{"compound": "Zr3Te", "space_group": "P4/mmm", "system": "(110) surface, 5.2 Å film", "method": "HSE06 hybrid DFT", "WF [eV]": 3.74}
{"compound": "Mo3Se8Ti", "space_group": "Pmm2, no. 25", "system": "neutral V_Se defect (site 3 of 4), 48-atom supercell, referenced to the pure elements", "method": "HSE06 hybrid DFT", "remark": "doubtful: it includes the strain energy of another functional's geometry", "formation energy [eV]": 3.20}
{"compound": "Al2In2PSb3", "space_group": "Cmm2, no. 35", "method": "r2SCAN meta-GGA", "vt (polycrystal) [km s⁻¹]": 2.494, "Debye characteristic temperature from elastic data [K]": 267.0}
{"compound": "Ca2Cu4ZnGe3", "space_group": "P-4m2", "system": "neutral Ge vacancy (5-fold site), 30-atom cell, from the pure elements", "method": "PET-MAD-S 1.6 (machine-learned potential)", "formation energy [eV]": 1.81}
{"compound": "B4Mo3V3", "space_group": "C2, no. 5", "system": "Ti_V defect (6-fold site), 1 of 9 replaced", "method": "r2SCAN meta-GGA", "unit-cell edge length a [Å]": 8.250, "unit cell dimension b [Å]": 8.291, "unit-cell edge length c [Å]": 3.106, "average of the 6 shortest interatomic distances from the doping site [Å]": 2.327, "relative variation of the volume per atom [%]": 0.739}
{"compound": "Ag10CuAu3", "space_group": "Pm", "method": "EAM (force field)", "Hill shear modulus [GPa]": 32.29, "modulus of elasticity (Hill average) [GPa]": 88.50, "highest Γ-point phonon frequency of the simulation cell [cm^-1]": 179.6, "Ag5Cu2–Ag5Au2 mixing energy (R-3m endmembers as reference) [meV atom⁻¹]": -20.69, "Poisson's ratio (Hill)": 0.370, "aggregate compressional wave velocity VP [km s⁻¹]": 3.569}
{"compound": "MnS2Se2Y2", "space_group": "Imma, no. 74", "method": "r2SCAN meta-GGA", "maximum local spin moment [Bohr magnetons]": 4.378}
{"compound": "HfSi2TaW2 (110) surface", "space_group": "Fmm2, no. 42", "system": "film 4.4 angstroms in thickness", "method": "HSE06 hybrid DFT", "D(E) averaged from about 0.2 eV below to about 0.2 eV above EF [states/eV per atom]": 0.473}
{"compound": "GeSc6Te5 (010) surface", "space_group": "C2/m, no. 12", "system": "film 18.3 angstroms in thickness", "method": "PET-MAD-S 1.6 (machine-learned potential)", "specific surface energy [J/m²]": 0.65}
{"compound": "Cr (311) surface", "space_group": "Im-3m, no. 229", "system": "film 4.7 angstroms in thickness", "method": "PET-OMat-S (machine-learned potential)", "specific surface energy [J/m²]": 3.45, "experimental value": "Cr (bcc, Im-3m): mean surface energy 2.2 J/m²"}
{"compound": "Ga3Al3N5P", "space_group": "Cm", "system": "neutral Ga vacancy (site 3 of 3), 36-atom cell, from the pure elements", "method": "DFT (PBEsol)", "formation energy [eV]": 5.72}
{"compound": "AgBa4Zn", "space_group": "P4/mmm, no. 123", "method": "HSE06 hybrid DFT", "C33 [GPa]": 26.20, "C44 [GPa]": 7.91, "Poisson's ratio (Hill)": 0.230}
{"compound": "C3TaTi2", "space_group": "P-3m1, no. 164", "method": "HSE06 hybrid DFT", "calculated bandgap energy [eV]": 0.00}
{"compound": "IrLaNi2", "space_group": "R3m, no. 160", "system": "Ag_Ir defect, 1 of 8 replaced", "method": "HSE06 hybrid DFT", "D(E) averaged from about 0.4 eV below to about 0.4 eV above EF [states/eV per atom]": 0.445}
{"compound": "YGeS", "space_group": "I4/mmm", "system": "(100) surface, 7.5 Å film", "method": "vdW-DF3-opt2", "remark": "doubtful: it includes the strain energy of another functional's geometry", "specific surface energy [J/m²]": 1.20}
{"compound": "B2 CoFe", "space_group": "Pm-3m", "system": "W substituting for Co, 1 in 16", "method": "DFT (PBEsol)", "energy of substitution [eV]": 1.05}
{"compound": "AuSbS2", "space_group": "P-1", "system": "neutral S vacancy (site 2 of 2), 32-atom cell, from the pure elements", "method": "r²SCAN+D3(BJ)-ATM", "formation energy [eV]": 1.65}
{"compound": "chalcopyrite AgAlS2", "space_group": "I-42d", "method": "PET-OMat-S (machine-learned potential)", "Hill shear modulus [GPa]": 19.83, "modulus of elasticity (Hill average) [GPa]": 53.88, "C11 [GPa]": 83.77, "C12 [GPa]": 55.01, "C13 [GPa]": 54.90, "C33 [GPa]": 75.64}
{"compound": "Ga4In4SSe7", "space_group": "P1, no. 1", "system": "neutral S_Se defect (site 1 of 7), 32-atom supercell, referenced to the pure elements", "method": "r²SCAN+rVV10", "remark": "doubtful: it includes the strain energy of another functional's geometry", "formation energy [eV]": -0.13}
{"compound": "MgPt2Al", "space_group": "P4/mmm", "system": "(110) surface, 10.2 Å film", "method": "HSE12s+SOC", "WF [eV]": 4.51}
{"compound": "CrCoP", "space_group": "Pnma", "method": "r2SCAN meta-GGA", "net magnetic moment μ [Bohr magnetons per atom]": 0.75}
{"compound": "CdGeSe4Tl2 (001) surface", "space_group": "I-42m, no. 121", "system": "film 6.7 angstroms in thickness", "method": "DFT (PBEsol)", "specific surface energy [J/m²]": 0.71}
{"compound": "GeHf2", "space_group": "I4/mcm, no. 140", "system": "Ca_Hf defect, 1 of 16 replaced", "method": "DFT (PBEsol)", "D(E) averaged from about 0.4 eV below to about 0.4 eV above EF [states/eV per atom]": 0.596}
{"compound": "CrPd4", "space_group": "I4/m, no. 87", "method": "mBEEF", "remark": "not the ground state", "net magnetic moment μ [Bohr magnetons per atom]": 0.70}
{"compound": "PbGe2Br6", "space_group": "R-3m", "system": "neutral Ge-on-Pb antisite, 36-atom cell, from the pure elements", "method": "HSE06 hybrid DFT", "remark": "doubtful: it includes the strain energy of another functional's geometry", "formation energy [eV]": 0.95}
{"compound": "CdMgSe3Zn", "space_group": "Cm, no. 8", "system": "neutral Se_Mg defect, cell size N_atoms = 36", "method": "r2SCAN meta-GGA", "calculated largest energy gap near the Fermi level [eV]": 1.571, "calculated highest occupied to lowest unoccupied eigenvalue gap [eV]": 1.571}
{"compound": "AlFe3Ni4", "space_group": "C2/m, no. 12", "system": "Cu_Al defect, 1 of 4 replaced", "method": "r2SCAN meta-GGA", "energy of substitution [eV]": 1.13}
{"compound": "AgAuHf", "space_group": "I4mm, no. 107", "system": "neutral H_i defect, cell size N_atoms = 27", "method": "r2SCAN meta-GGA", "D(E) averaged from about 0.4 eV below to about 0.4 eV above EF [states/eV per atom]": 0.394}
{"compound": "NaCl-type SeSn", "system": "P_Sn defect, 1 of 16 replaced", "method": "r2SCAN meta-GGA", "unit-cell edge length a [Å]": 6.052, "average of the 6 shortest interatomic distances from the doping site [Å]": 2.976, "relative variation of the volume per atom [%]": 1.450}
{"compound": "Sc3InBi2O4", "space_group": "Amm2", "method": "HSE06 hybrid DFT", "formation energy [eV per atom]": -2.25}
{"compound": "BaCaCuN", "space_group": "Cmcm", "method": "PET-OMat-S (machine-learned potential)", "formation energy [eV per atom]": -0.40}
{"compound": "AcHgO6I", "space_group": "P312", "system": "neutral F interstitial, 27-atom cell", "method": "TASK", "remark": "doubtful", "total magnetization of the cell [Bohr magnetons]": 0.018, "maximum local spin moment [Bohr magnetons]": 0.010}